gas-phase dissociative ionization e⁻ + Si(OH)2(OMe)2 → Si(OH)(OMe)2 + OH⁺ + 2 e⁻ / PBE0-D3(BJ)//ωB97X-D3(BJ) (remark: not checked against measurements) / thermochemical threshold E<sub>th</sub>(0 K): 18.59 eV
dissociative attachment process e + OsF<sub>2</sub> → F⁻ + OsF in the gas phase / B2GP-PLYP-D3(BJ)//ωB97X-D3(BJ) (remark: not checked against measurements; includes a large, rough spin-orbit shift) / thermochemical threshold E<sub>th</sub>(0 K): 1.81 eV
gas-phase dissociative ionization e⁻ + OsMe4 → OsMe3⁺ + CH3 + 2 e⁻ / ωB97M-V//ωB97X-D3(BJ) (remark: not checked against measurements) / thermochemical threshold E<sub>th</sub>(0 K): 10.06 eV
the gas-phase dissociative ionization e⁻ + Ta(NtBu)Br → Ta(NtBu) + Br⁺ + 2 e⁻ / PBE0-D3(BJ)//ωB97X-D3(BJ) (remark: not checked against measurements; includes a large, rough spin-orbit shift; a ground state's spin is unsure) / thermochemical threshold E<sub>th</sub>(0 K): 15.74 eV
Br⁻ + IrClBr<sub>2</sub>⁺ ion-pair channel of gas-phase IrClBr<sub>3</sub> under electron impact / ωB97M-V//ωB97X-D3(BJ) (remark: not checked against measurements; a ground state's spin is unsure) / thermochemical threshold E<sub>th</sub>(0 K): 7.82 eV
gas-phase dissociative ionization e⁻ + RhCp(CO)(py) → RhCp(py) + CO⁺ + 2 e⁻, py: pyridine / r2SCAN-D4//ωB97X-D3(BJ) (remark: not checked against measurements) / thermochemical threshold E<sub>th</sub>(0 K): 15.50 eV
gas-phase dissociative electron attachment e⁻ + ZnEt(SMe) → Zn(SMe) + C2H5⁻ / r2SCAN-D4//ωB97X-D3(BJ) (remark: not checked against measurements) / thermochemical threshold E<sub>th</sub>(0 K): 3.04 eV
the gas-phase dissociative electron attachment e⁻ + MoEtCl4 → MoCl4⁻ + C2H5 / B2GP-PLYP-D3(BJ)//ωB97X-D3(BJ) (remark: not checked against measurements) / thermochemical threshold E<sub>th</sub>(0 K): -1.60 eV
H⁻ + AlH<sub>2</sub>(PH<sub>3</sub>)⁺ ion-pair channel of gas-phase AlH<sub>3</sub>(PH<sub>3</sub>) under electron impact / r2SCAN-D4//ωB97X-D3(BJ) (remark: not checked against measurements) / thermochemical threshold E<sub>th</sub>(0 K): 8.80 eV
gas-phase dissociative electron attachment e⁻ + BMe3 → BMe2⁻ + CH3 / ωB97M-V//ωB97X-D3(BJ) (remark: not checked against measurements) / thermochemical threshold E<sub>th</sub>(0 K): 4.43 eV
fragmentation of an isolated IrF<sub>2</sub>(NH<sub>2</sub>) molecule into IrF<sub>2</sub>⁻ and NH<sub>2</sub> upon electron attachment / B2GP-PLYP-D3(BJ)//ωB97X-D3(BJ) (remark: not checked against measurements) / thermochemical threshold E<sub>th</sub>(0 K): 0.03 eV
gas-phase dissociative ionization e⁻ + Te(OH)(OiPr) → Te(OiPr)⁺ + OH + 2 e⁻ / r2SCAN-D4//ωB97X-D3(BJ) (remark: not checked against measurements) / thermochemical threshold E<sub>th</sub>(0 K): 10.69 eV
gas-phase negative ion formation via e⁻ + NiI(NH<sub>2</sub>) → Ni(NH<sub>2</sub>)⁻ + I / r2SCAN-D4//ωB97X-D3(BJ) (remark: not checked against measurements; a ground state's spin is unsure) / thermochemical threshold E<sub>th</sub>(0 K): 2.40 eV
gas-phase dissociative electron attachment e⁻ + AlMePh → AlPh + CH3⁻ / B2GP-PLYP-D3(BJ)//ωB97X-D3(BJ) (remark: not checked against measurements) / thermochemical threshold E<sub>th</sub>(0 K): 1.89 eV
gas-phase dissociative ionization e⁻ + ZnMe(OAc) → ZnMe⁺ + OAc + 2 e⁻ / ωB97M-V//ωB97X-D3(BJ) (remark: not checked against measurements) / thermochemical threshold E<sub>th</sub>(0 K): 11.87 eV
ionizing electron–HfF<sub>4</sub>(AsH<sub>3</sub>) collision producing HfF<sub>4</sub> + AsH<sub>3</sub>⁺ + 2e in the gas phase / B2GP-PLYP-D3(BJ)//ωB97X-D3(BJ) (remark: not checked against measurements) / thermochemical threshold E<sub>th</sub>(0 K): 10.08 eV